First-principles data

We ran r2SCAN+rVV10 on a single Ru adatom on the W(110) surface alloy with 25 at.% Zn in the outermost layer (remark: the added element's arrangement is assumed) and found that its shortest distance to an W atom at the transition state of the lowest-barrier hop is 2.25 Å, its zTS − z_top(clean) for the lowest-barrier hop is 1.52 Å, its Bader charge at the saddle point for the most favorable hop is -0.45 e and its abs(ms) of the adatom from Hirshfeld partitioning, saddle point of the lowest-barrier hop is 0.81 μ_B.

We ran HSE06 on Sb on Sc's site in cubic Sc2O3 (space group Ia-3) (on the 8a site with 6 O neighbours at a mean 2.12 Å, with the pure elements as reservoirs) (remark: a hybrid suits this metal reservoir poorly; not checked against measurements) and found that its formation energy (EF = Eg/2) is 6.40 eV, its stable charge state q at midgap EF is 2 e, its defect formation energy of the +2 charge state for EF at the valence band edge is 0.69 eV and its defect formation energy of the 0 charge state for EF at the valence band edge is 7.66 eV.